formula  symmetry  case  method  remark  result
diamond cubic Si  Fd-3m, cubic  nitrogen–vacancy pair (V_{Si}–N_{Si}), net magnetization 0 μB (q = +1), 1 μB (q = 0)  HISS  the carrier changes its orbital on the way; such barriers missed their lab check, and real ones can be far lower  Marcus barrier for conduction-band electron capture by the +1 charge state 1.20 eV; classical barrier to hole trapping by the defect in charge state 0, from configuration-coordinate curves 0.23 eV; Marcus hole-capture barrier, q = 0 0.03 eV
amorphous In-Zn mixed oxide with a molar In-to-Zn ratio of 1:3  -  Zn atom (bonded to 5 O at 1.97 to 2.22 Å), quenched sample no. 2, free of defects  LAK on r²SCAN geometries  such values missed their lab check; a learned potential made the glass  ⁶⁷Zn C_Q 21.3 MHz
bare Ru(0001) surface  -  HfCl4 adsorbed on a full inhibitor layer of N,N-dimethylaniline (bound by PhNMe2 → C8H10N* + ½ H2; 1.9 per nm²), less one molecule per cell,, simulation cell cross-section 1.57 nm²  transition-state theory on optB88-vdW//r²SCAN+rVV10  not checked against measurements; with estimated vibrations  Arrhenius E_a for molecular desorption at 250 °C 2.77 eV; lg(k_des/s⁻¹), molecular desorption, T = 150 °C -15.4; lg(k_des/s⁻¹), molecular desorption, T = 250 °C -9.1; lg(k_des/s⁻¹), molecular desorption, T = 350 °C -4.8
protonolysis reaction SiH3N(CH3)2(g) + HCOOH(g) → SiH3OCHO(g) + HN(CH3)2(g)  -  -  CCSD(T)//ωB97X-D3(BJ)  the same calculation in ωB97M-V missed its lab check on activation energies  ΔH‡ (298 K, singlet path, vs. separated reactants) -27.1 kJ mol⁻¹
interstitial H near the interface of amorphous ZrO2 on amorphous Al2O3  -  2.7 Å into the amorphous Al2O3 from interface 1, bonded to 1 O at charge +1, bonded to 1 Al at charge -1  hybrid DFT (HSE06)  one site in one model; one charge is only metastable; this method missed its lab check  thermodynamic charge-state transition energy (+1/0) measured from the valence band top of amorphous ZrO2 5.88 eV; conduction band minimum of amorphous ZrO2 minus the (+1/0) charge transition level -0.82 eV; thermodynamic charge-state transition energy (+1/0) measured from the valence band top of amorphous Al2O3 5.84 eV; conduction band minimum of amorphous Al2O3 minus the (+1/0) charge transition level -0.40 eV
ilmenite-structured RbTaO3  -  relaxed to zero stress  DFT (LDA)  not checked against measurements; the ilmenite-type cell's phonons weren't tested  E_rel (perovskite reference) 141.6 meV per formula unit
the Σ7 (111) twist grain boundary in diamond-cubic Ge  -  -  DFT (r2SCAN)  not checked against measurements; may depend on the cell's size  grain-boundary energy, γ_GB 0.516 J m⁻²; GB excess volume per unit area 0.17 Å
8-formula-unit perovskite SrHfO3 cell containing 1 Ca in place of Hf and 1 vacant O site  -  zero-stress geometry in P1, lowest-energy atomic arrangement found, axes chosen so that a_pc ≤ b_pc ≤ c_pc  DFT-PBEsol  not checked against measurements; includes local shifts around the defects  mean Hf polar displacement ⟨u_a⟩ 0.033 Å; average polar shift of Hf in the b direction 0.007 Å; average polar displacement of Hf along c 0.007 Å
SiCl2 adsorbed on Si-terminated hexagonal MoSi2(10-11)  -  -  detailed balance with unit sticking on optB88-vdW//rev-vdW-DF2  the same calculation in rev-vdW-DF2 missed its lab check on binding energies; some starts fell apart, so it may be short-lived  log10 k_des(200 °C) in s⁻¹ -7.3; log10 k_des(300 °C) in s⁻¹ -3.1; log10 k_des(400 °C) in s⁻¹ -0.1
Sn–O bond cleavage in the tin silicate cluster model Sn(OH)3–OSi(OH)3 by HF with H3O⁺ in aqueous solution  -  pathway with the new ligand coordinating to the metal first, 3 additional explicit waters, preformed etchant complex at 1 mol/L  LC-ωPBE-D3(BJ)/SMD//B3LYP-D4  this method missed its lab check; in ωB97M-V/SMD it lies below a neighboring minimum, so is no barrier from that side; includes the metal's uptake of water; the metal may hold too few waters; forms with a further bridge, which can be much lower, were left out  Gibbs free energy of TS2 (2 H transfers) relative to the separated reactants at 25 °C -61.1 kJ mol⁻¹
gas-phase reaction WF6 + cyclo[OSiH2OSiH2OSiH2] → W(OSiH2OSiH2OSiH2F)F5  -  second reactant: a molecular model of a siloxane ring of three Si; surface modeled: silica  ωB97X-D3(BJ)  -  Hirshfeld charge on W in the product 0.97 e; q_Hirshfeld(Si) at the reaction site in the product 0.50 e
gaseous SnF2Br  -  name: bromodifluorotin  ωB97X-D3(BJ)  -  Hirshfeld charge on Sn 0.66 e; Hirshfeld partial charge on each fluorine atom -0.28 e; Hirshfeld charge on Br -0.10 e; Sn Hirshfeld spin population 0.60; Hirshfeld spin population per F atom 0.09; Br Hirshfeld spin population 0.22
an isolated pair of neutral F and I atoms  -  lowest electronic state found, spin-unrestricted  scalar-relativistic r²SCAN  -  excess of α over β electrons at an interatomic distance of 0.5 Å 0.00; excess of α over β electrons at an interatomic distance of 0.6 Å 0.00; excess of α over β electrons at an interatomic distance of 0.7 Å 0.00; excess of α over β electrons at an interatomic distance of 0.8 Å 0.00; excess of α over β electrons at an interatomic distance of 0.9 Å 0.00; excess of α over β electrons at an interatomic distance of 1 Å 0.00
bare W(110)  -  reaction SiMe3(NMe2) → C5H14NSi* + H* (by C-H scission; SiMe3(NMe2) = (dimethylamino)trimethylsilane), 1.13 nm² cell, gas at 10 Pa  transition-state theory on rev-vdW-DF2//r²SCAN+rVV10  this method missed its lab check on sticking probabilities; assumes that the H is carried off  log10 of net reaction events per site per second at 150 °C, disregarding competing reactions 4.4; log10 of net reaction events per site per second at 250 °C, disregarding competing reactions 4.3; log10 of net reaction events per site per second at 350 °C, disregarding competing reactions 3.8; log10 of net reaction events per site per second at 450 °C, disregarding competing reactions 3.1
w-AlN  -  hydrogen interstitial paired with zinc incorporated on the aluminum sublattice (H_{i}–Zn_{Al}), lowest-energy structure taken separately for each charge  hybrid DFT (HSE06)  a charge isn't stable at this strain; not checked against measurements  CTL (+1/0) referenced to the valence band edge, +2% in-plane biaxial strain on (001) -0.074 eV
isolated S⁰–Tl⁰ atom pair  -  collision: head-on, energy: CM frame, electronic state: lowest found  scalar-relativistic LDA  not checked against measurements; lacks spin-orbit coupling, which matters here  minimum approach distance at an energy of 1 eV 1.761 Å; minimum approach distance at an energy of 3 eV 1.696 Å; minimum approach distance at an energy of 10 eV 1.552 Å; minimum approach distance at an energy of 30 eV 1.348 Å; minimum approach distance at an energy of 100 eV 1.081 Å